| Compound | System | Functional | Remark | Result |
|---|---|---|---|---|
| amorphous Si3N4 with 4.3 NH2 and 4.3 NH per nm² | reaction C2H3O2* + H2O → AcOH + OH* at a full inhibitor layer of acetic acid (bound by AcOH + NH2* → C2H3O2* + NH3; 4.3 per nm²), 1.16 nm² cell | ωB97M-V//r²SCAN+rVV10 | r2SCAN+rVV10 missed its lab check on layers' densities and losses; its edge-sharing tetrahedra may be unusually reactive; one patch of a glass that a learned potential made; the slab has a lower form | reaction energy before product desorption, relative to the separated reactants -0.84 eV; overall energy change of reaction from isolated reactants to isolated products 0.03 eV; desorption energy of the gaseous by-product 0.86 eV |
| amorphous HfO2 with 6.7 OH per nm² | reaction C2H2N3* + H* → triazole at a full inhibitor layer of 1,2,4-triazole (bound by triazole + OH* → C2H2N3* + H2O; 4.2 per nm²), 1.19 nm² cell | transition-state theory on r²SCAN+rVV10 | this method missed its lab check on layers' densities and losses; one patch of a glass that a learned potential made; other bonds change too; the loss may only thin the layer | log10 of the net rate per site in s⁻¹ at 150 °C, for this reaction in the absence of competing ones -3.7; log10 of the net rate per site in s⁻¹ at 250 °C, for this reaction in the absence of competing ones 0.5; log10 of the net rate per site in s⁻¹ at 350 °C, for this reaction in the absence of competing ones 3.4; log10 of the net rate per site in s⁻¹ at 450 °C, for this reaction in the absence of competing ones 5.3 |
| gaseous CuF(OH)⁻ | singlet, anion of: fluoro(hydroxo)copper | ωB97X-D3(BJ) | - | zero-point vibrational energy 0.370 eV |
| the gas-phase dissociation MeOH → CH3 + OH | parent molecule: methanol | CCSD(T)//ωB97X-D3(BJ) | not checked against measurements | bond dissociation energy at 0 K 3.86 eV |